Calculated properties

When defect complex of an oxygen vacancy and an added fluorine atom near the a-Al₂O₃/a-SiO₂ heterointerface (1.2 Å into the amorphous Al2O3 from interface 2) is calculated with HISS (remark: one site in one model; a lower structure may be missing; not checked against measurements), the binding energy of F relative to a free F atom (positive if bound), Fermi level at the VBM of amorphous Al₂O₃ is 1.95 eV and the E_bind of F (isolated-atom reference, positive = stable against loss of the atom), EF at mid-gap of amorphous Al₂O₃ is 5.20 eV.

When an O vacancy with added F near the interface of amorphous Al₂O₃ on monolayer MoS₂ (1.5 Å into the amorphous Al2O3 from interface 1) is calculated with HISS (remark: one site in one model; includes a wider rearrangement of the stack; a lower structure may be missing; not checked against measurements), the energy released on binding a free F atom, Fermi level at the valence band maximum of monolayer MoS₂ is 3.86 eV, the ΔEb (positive if bound) vs. a free F atom, EF = (E_VBM + E_CBM)/2 of monolayer MoS₂ is 4.93 eV and the energy released on binding a free F atom, Fermi level at the conduction band minimum of monolayer MoS₂ is 6.01 eV.

We ran DFT (r2SCAN) on an N dangling bond (backed by three Ga) with added F near the interface of Al2SiO5 on GaN(0001) (1.2 Å into the GaN from interface 2, the N face, (000-1), of GaN against Al2SiO5) (remark: one site in one model; the site was built around H, so may be tight; a lower structure may be missing; not checked against measurements) and found that its binding energy of F relative to a free F atom (positive if bound), charge state 0 before and after binding is 2.59 eV.

When an O vacancy with added F near the interface of SiO2 on relaxed Si0.25Ge0.75(001) (0.0 Å into the amorphous SiO2 from interface 1) is calculated with DFT (r2SCAN) (remark: one site in one model; not checked against measurements), the binding energy relative to an isolated F atom (positive if bound) with the Fermi level at the valence band maximum of Si₀.₂₅Ge₀.₇₅ is 4.15 eV.

When an As DB (neighbors: 2 Ga, 1 In) with F added, close to the interface between Al₂O₃ and In₀.₅Ga₀.₅As(110) (0.6 Å into the In0.5Ga0.5As from interface 1, the upper (110) face of In0.5Ga0.5As against Al2O3) is calculated with HISS (remark: one site in one model; the defect moves or rebonds away from this site; the site was built around H, so may be tight; a lower structure may be missing; the passivant doesn't stay bonded at the defect; its depth differs with its charge; not checked against measurements), the binding energy of F relative to a free F atom (positive if bound), charge state -1 before and after binding is 4.60 eV, the E_bind(F) (isolated-atom reference, exothermic positive, EF at midgap of In₀.₅Ga₀.₅As) is 4.91 eV and the E_bind(F) (isolated-atom reference, exothermic positive, EF = E_CBM of In₀.₅Ga₀.₅As) is 5.33 eV.

When an O vacancy with added F near the interface of monoclinic HfO₂(001) on amorphous SiO₂ (0.8 Å into the monoclinic HfO2 from interface 2) is calculated with HISS (remark: one site in one model; a lower state of another sort isn't counted; not checked against measurements), the binding energy (positive if bound) relative to a free F atom (Fermi level at the VBM of monoclinic HfO2) is 3.10 eV and the binding energy (positive if bound) relative to a free F atom (Fermi level at mid-gap of monoclinic HfO2) is 6.36 eV.

We ran DFT (r2SCAN) on an O vacancy with added F near the interface of HfO2 on GaN(0001) (0.8 Å into the amorphous HfO2 from interface 1, the Ga face, (0001), of GaN against HfO2) (remark: one site in one model; includes a wider rearrangement of the stack; not checked against measurements) and found that its binding energy of F relative to a free F atom (positive if bound), charge state +1 before and after binding is 6.68 eV and its E_bind(F) (isolated-atom reference, exothermic positive, EF = E_CBM of GaN) is 5.80 eV.

We ran hybrid DFT (HSE06) on nitrogen on the oxygen site with added fluorine near the interface of a-Al₂O₃ on a-InGaZnO₄ (6.5 Å into the amorphous InGaZnO4 from interface 1) (remark: one site in one model; includes a wider rearrangement of the stack; not checked against measurements) and found that its binding energy of F relative to a free F atom (positive if bound), charge state +2 before and after binding is 3.76 eV.

When the F-decorated V_O near the interface of SiO₂ on Si₀.₇₅Ge₀.₂₅(001) strained to match Si (0.3 Å into the Si0.75Ge0.25 from interface 1) is calculated with hybrid DFT (HSE06) (remark: one site in one model; not checked against measurements), the binding energy of F relative to a free F atom (positive if bound), charge state 0 before and after binding is 4.13 eV, the binding energy relative to an isolated F atom (positive if bound) with the Fermi level at the valence band maximum of Si₀.₇₅Ge₀.₂₅ is 4.88 eV, the E_bind(F) (isolated-atom reference, exothermic positive, EF at midgap of Si₀.₇₅Ge₀.₂₅) is 4.42 eV and the E_bind(F) (isolated-atom reference, exothermic positive, EF = E_CBM of Si₀.₇₅Ge₀.₂₅) is 4.44 eV.

We ran DFT (r2SCAN) on a nitrogen dangling bond with three Ga neighbours plus an added F atom, near the interface of Si₃N₄ grown on the polar faces of GaN (1.1 Å into the GaN from interface 2, the N face, (000-1), of GaN against Si3N4) (remark: one site in one model; the site was built around H, so may be tight; a lower structure may be missing; a nearby site is lower; a lower state of another sort isn't counted; not checked against measurements) and found that its binding energy of F relative to a free F atom (positive if bound), charge state 0 before and after binding is 2.65 eV and its binding energy relative to an isolated F atom (positive if bound) with the Fermi level at the valence band maximum of GaN is 2.65 eV.

We ran hybrid DFT (HSE06) on the oxygen-vacancy–fluorine complex near the interface of Al₂O₃-capped GaN(0001) (1.1 Å into the amorphous Al2O3 from interface 1, the Ga face, (0001), of GaN against Al2O3) (remark: one site in one model; not checked against measurements) and found that its binding energy of F relative to a free F atom (positive if bound), charge state 0 before and after binding is 5.27 eV.

We ran DFT (r2SCAN) on F added to a regular C-C bond near the SiO₂/4H-SiC polar-face interface (model 4) (1.1 Å into the 4H-SiC from interface 1, the Si face, (0001), of 4H-SiC against SiO2) (remark: one site in one model; the passivant doesn't stay bonded at the defect; the defect moves or rebonds away from this site; its depth differs with its charge; not checked against measurements) and found that its binding energy of F relative to a free F atom (positive if bound), charge state 0 before and after binding is 2.20 eV.

We ran HISS on the fluorine–oxygen-vacancy complex in the vicinity of the Ge(001)–Al₂O₃ interface (0.4 Å into the amorphous Al2O3 from interface 1, the upper (001) face of Ge against Al2O3) (remark: one site in one model; includes a wider rearrangement of the stack; its depth differs with its charge; not checked against measurements) and found that its fluorine binding energy referenced to the free atom for a Fermi level at the germanium conduction band edge (positive when bound) is 4.31 eV.

When the Ge dangling bond backed by Si_2Ge, with added F, in the interface region of SiO₂ on a strain-relaxed Si₀.₅Ge₀.₅(001) substrate (0.5 Å into the Si0.5Ge0.5 from interface 2) is calculated with HISS (remark: one site in one model; the site was built around H, so may be tight; a lower structure may be missing; not checked against measurements), the binding energy of F relative to a free F atom (positive if bound), charge state 0 before and after binding is 4.89 eV, the binding energy relative to an isolated F atom (positive if bound) with the Fermi level at the valence band maximum of Si₀.₅Ge₀.₅ is 4.89 eV, the E_bind(F) (isolated-atom reference, exothermic positive, EF at midgap of Si₀.₅Ge₀.₅) is 4.74 eV and the E_bind(F) (isolated-atom reference, exothermic positive, EF = E_CBM of Si₀.₅Ge₀.₅) is 4.15 eV.

When a near-interface Ga dangling bond (three N neighbours) with an extra F, SiO₂ on GaN(11̄00) (0.7 Å into the GaN from interface 2) is calculated with HISS (remark: one site in one model; the site was built around H, so may be tight; a lower structure may be missing; not checked against measurements), the binding energy of F relative to a free F atom (positive if bound), charge state 0 before and after binding is 5.32 eV, the binding energy relative to an isolated F atom (positive if bound) with the Fermi level at the valence band maximum of GaN is 1.98 eV, the E_bind(F) (isolated-atom reference, exothermic positive, EF at midgap of GaN) is 4.01 eV and the E_bind(F) (isolated-atom reference, exothermic positive, EF = E_CBM of GaN) is 5.32 eV.